| compound | theory | remark | result |
|---|---|---|---|
| rhombohedral CaUO4 (11-20) with a monoclinic HfSe3 (001) overlayer | r2SCAN+rVV10 with HSE06 band edges | - | Ev(HfSe3) - Ev(CaUO4) 0.571 eV; Ec(HfSe3) - Ec(CaUO4) -2.19 eV |
| cubic Mg2Sn (111) with a rhombohedral MgPSe3 (0001) overlayer | r2SCAN+rVV10 with HSE06 band edges | - | Ev(MgPSe3) - Ev(Mg2Sn) -2.38 eV; Ec(MgPSe3) - Ec(Mg2Sn) 0.584 eV |
| hexagonal ZnO (11-20) with an orthorhombic Sb2S3 (100) overlayer | r2SCAN+rVV10 with HSE06 band edges | - | Ev(Sb2S3) - Ev(ZnO) 1.72 eV; Ec(Sb2S3) - Ec(ZnO) 0.988 eV |
| rhombohedral B (10-11) with an orthorhombic AlTaO4 (010) overlayer | r2SCAN+rVV10 with HSE06 band edges | - | Ev(AlTaO4) - Ev(B) -4.31 eV; Ec(AlTaO4) - Ec(B) -1.38 eV |
| rock-salt MgO (100) with a cubic SrTe (100) overlayer | r2SCAN+rVV10 with HSE06 band edges | - | Ev(SrTe) - Ev(MgO) 2.43 eV; Ec(SrTe) - Ec(MgO) -2.07 eV |
| cubic RbH (110) with an orthorhombic InVO4 (011) overlayer | r2SCAN+rVV10 with HSE06 band edges | - | Ev(InVO4) - Ev(RbH) -3.17 eV; Ec(InVO4) - Ec(RbH) -2.43 eV |
| P-3m1 La2O2S(01-11) on P42/mnm TiO2(100) | r2SCAN+rVV10 with HSE06 band edges | - | Ev(La2O2S) - Ev(TiO2) 1.67 eV; Ec(La2O2S) - Ec(TiO2) 2.38 eV |
| cubic antiperovskite Ca3PN (110) with a cubic InP (110) overlayer | r2SCAN+rVV10 with HSE06 band edges | - | Ev(InP) - Ev(Ca3PN) -0.803 eV; Ec(InP) - Ec(Ca3PN) -1.04 eV |
| I4/mmm CaO2(001) on Fm-3m SrS(100) | r2SCAN+rVV10 with HSE06 band edges | - | Ev(CaO2) - Ev(SrS) -1.51 eV |
| rhombohedral RbHoS2 (10-14) with a tetragonal Cu2CdSiTe4 (110) overlayer | r2SCAN+rVV10 with HSE06 band edges | 4f levels left out | Ev(Cu2CdSiTe4) - Ev(RbHoS2) 0.384 eV; Ec(Cu2CdSiTe4) - Ec(RbHoS2) -1.63 eV |
| trigonal SiO2 (01-11) with an orthorhombic CaNb2O4 (011) overlayer | r2SCAN+rVV10 with HSE06 band edges | - | Ev(CaNb2O4) - Ev(SiO2) 5.33 eV; Ec(CaNb2O4) - Ec(SiO2) -0.443 eV |
| P-4m2 InGaAs2(112) [zincblende (110)] on P21/c Pb2O3(10-1) | r2SCAN+rVV10 with HSE06 band edges | - | Ev(InGaAs2) - Ev(Pb2O3) 1.53 eV; Ec(InGaAs2) - Ec(Pb2O3) 0.0987 eV |
| cubic InP (110) with a cubic Cs2TeCl6 (110) overlayer | r2SCAN+rVV10 with HSE06 band edges | - | Ev(Cs2TeCl6) - Ev(InP) -2.30 eV; Ec(Cs2TeCl6) - Ec(InP) -0.491 eV |
| F-43m ScPtSb(100) on Fm-3m NaI(100) | r2SCAN+rVV10 with HSE06 band edges | - | Ev(ScPtSb) - Ev(NaI) 3.59 eV; Ec(ScPtSb) - Ec(NaI) -0.104 eV |
| cubic ZnS (110) with a rhombohedral KLaO2 (10-14) overlayer, lattice match 2 | r2SCAN+rVV10 with HSE06 band edges | - | Ev(KLaO2) - Ev(ZnS) -0.652 eV; Ec(KLaO2) - Ec(ZnS) 1.07 eV |
| cubic BaO (100) with a PbFCl-type LaSF (001) overlayer | r2SCAN+rVV10 with HSE06 band edges | - | Ev(LaSF) - Ev(BaO) -1.63 eV; Ec(LaSF) - Ec(BaO) -2.50 eV |
| perovskite YScO3 (100) with an orthorhombic BaSiN2 (010) overlayer | r2SCAN+rVV10 with HSE06 band edges | - | Ev(BaSiN2) - Ev(YScO3) 3.17 eV; Ec(BaSiN2) - Ec(YScO3) 1.01 eV |
| I41/amd TiO2(101) on Fm-3m Ar(110) | r2SCAN+rVV10 with HSE06 band edges | - | Ev(TiO2) - Ev(Ar) 2.72 eV; Ec(TiO2) - Ec(Ar) -4.10 eV |
| I4/mmm CsAuCl3(001) on P-43m Cu3VS4(100) | r2SCAN+rVV10 with HSE06 band edges | - | Ev(CsAuCl3) - Ev(Cu3VS4) -0.149 eV; Ec(CsAuCl3) - Ec(Cu3VS4) -1.31 eV |
| monoclinic Ga2O3 (100) with a cubic SrZrO3 (100) overlayer | r2SCAN+rVV10 with HSE06 band edges | - | Ev(SrZrO3) - Ev(Ga2O3) 0.463 eV; Ec(SrZrO3) - Ec(Ga2O3) 1.14 eV |
| trigonal Te (10-10) with an orthorhombic K2PtS2 (011) overlayer | r2SCAN+rVV10 with HSE06 band edges | - | Ev(K2PtS2) - Ev(Te) -0.502 eV; Ec(K2PtS2) - Ec(Te) 1.49 eV |
| R3c BiFeO3(11-20) on P-43m Cu3VS4(110) | r2SCAN+rVV10 with HSE06 band edges | - | Ev(BiFeO3) - Ev(Cu3VS4) -1.45 eV; Ec(BiFeO3) - Ec(Cu3VS4) -0.0676 eV |
| rock-salt NaI (100) with a tetragonal Ca4Sb2O (001) overlayer | r2SCAN+rVV10 with HSE06 band edges | - | Ev(Ca4Sb2O) - Ev(NaI) 2.47 eV; Ec(Ca4Sb2O) - Ec(NaI) -0.638 eV |
| tetragonal AgInSe2 (103) with a tetragonal AgAlSe2 (103) overlayer | r2SCAN+rVV10 with HSE06 band edges | - | Ev(AgAlSe2) - Ev(AgInSe2) -0.401 eV; Ec(AgAlSe2) - Ec(AgInSe2) 1.03 eV |